Calculated properties

Ti(C5Me5)(OMe)3 adsorbed on α-cristobalite SiO2(101) with 4.9 single silanols per nm², undissociated, 0.61 molecules/nm² | ωB97M-V//r2SCAN+rVV10 (remark: the same calculation in r2SCAN+rVV10 missed its lab check) | adsorption energy (negative if bound) -1.29 eV
OH on the chlorinated (-111) surface of monoclinic HfO2, carrying 2.3 terminal and 6.9 bridging Cl per nm², undissociated, 0.76 molecules/nm² | rev-vdW-DF2//r2SCAN+rVV10 (remark: not checked against measurements; a bond of the surface opens) | adsorption energy (negative if bound) -2.23 eV
B(OEt)3 adsorbed on hydroxylated α-Al2O3(0001), with 15.3 bridging OH per nm², undissociated, 0.73 molecules/nm² | rev-vdW-DF2//r2SCAN+rVV10 (remark: not checked against measurements) | adsorption energy (negative if bound) -0.89 eV
atomic O adsorbed on TiN(111), with a full layer of O in the places of the next N, and H on one O in three, coverage of 1.08 nm⁻² | rev-vdW-DF2 (remark: not checked against measurements; an idealized termination; a bond of the surface opens) | adsorption energy (negative if bound) -6.27 eV | adsorption energy relative to ½ O2 -3.18 eV
SiH4 adsorbed on Ru(0001) precovered with 1 ML H in fcc hollows, undissociated, 0.99 molecules/nm² | r2SCAN+rVV10 (remark: not checked against measurements) | adsorption energy (negative if bound) -0.22 eV
SiF2(ads) on Mo(111) | r2SCAN+rVV10//rev-vdW-DF2 (remark: the same calculation in rev-vdW-DF2 missed its lab check) | adsorption energy E_ads (negative = bound) -3.64 eV | formation energy taking HF(g), SiH4(g) and H2(g) as reference states -4.50 eV
Ti(OMe)4 adsorbed on Si(111), with one H on each top Si atom, coverage 0.87 per nm², intact | RPBE-D3//r2SCAN+rVV10 (remark: not checked against measurements; counts from the monomer, though the vapour can be largely dimers) | adsorption energy (negative if bound) -0.49 eV
CO(ads) on Rh(211) | RPBE//rev-vdW-DF2 (remark: the same calculation in rev-vdW-DF2 missed its lab check) | adsorption energy E_ads (negative = bound) -1.76 eV | formation energy taking CH4(g), H2O(g) and H2(g) as reference states 0.96 eV
Al(N(CH3)2)3 adsorbed on Al-terminated γ-TiAl(110) | optB88-vdW//rev-vdW-DF2 (remark: the same calculation in rev-vdW-DF2 missed its lab check) | adsorption energy E_ads (negative = bound) -2.75 eV | energy of formation from Al(s), CH4(g), NH3(g) and H2(g) 1.88 eV
CdMe2 adsorbed on bare Cu(111), undissociated, 1.14 molecules/nm² | vdW-DF2 (remark: the same calculation in r2SCAN+rVV10 missed its lab check; at best metastable, as a reacted form is lower in r2SCAN+rVV10) | adsorption energy (negative if bound) -0.40 eV
atom of iodine bound to the Si termination of TiSi(210) (axes chosen so that b < c < a) | r2SCAN+rVV10//rev-vdW-DF2 (remark: the same calculation in rev-vdW-DF2 missed its lab check) | adsorption energy E_ads (negative = bound) -2.70 eV | formation energy w.r.t. HI(g) + H2(g) -1.60 eV
MoO2Cl2 adsorbed on Si-terminated tetragonal MoSi2(112) precovered with 7.3 H per nm², 1.24 nm² cell | rev-vdW-DF2 (remark: this method missed its lab check on clean surfaces; the surface itself rearranges; the layer rearranges into a higher form than its reference, and a lower one may exist; an adsorbed state may be short-lived; it may split as it lands) | adsorption energy E_ads (negative = bound) -2.62 eV | adsorption energy difference from the bare surface (positive if weaker) 0.35 eV
HMe-amd adsorbed on Co(0001), HMe-amd: N,N'-dimethylacetamidine | r2SCAN+rVV10//rev-vdW-DF2 (remark: the same calculation in rev-vdW-DF2 missed its lab check) | adsorption energy E_ads (negative = bound) -1.77 eV | formation energy taking CH4(g), NH3(g) and H2(g) as reference states 3.37 eV
clean anatase TiO2(101) with adsorbed TiF4, undissociated, 0.86 molecules/nm² | ωB97M-V//r2SCAN+rVV10 (remark: not checked against measurements) | adsorption energy (negative if bound) -1.47 eV
Ti(OiPr)4 adsorbed on bare Ge(100), with buckled dimers (p(2×2)), undissociated, 0.39 molecules/nm² | r2SCAN+rVV10 (remark: this method missed its lab check) | adsorption energy (negative if bound) -1.84 eV
HCl on an a-Si3N4 slab with 4.3 F and 4.3 NH groups per nm², undissociated, 0.86 molecules/nm² | CCSD(T)-corrected RPA+rSE//r2SCAN+rVV10 (remark: not checked against measurements; one small patch, and a learned potential made the glass; the surface is metastable, as it has a lower form) | adsorption energy (negative if bound) -0.35 eV